formula	space group	method	optical permittivity ε_opt	observed
tetragonal KN3	I4/mcm	HSE06	2.40	electronic permittivity = 2.3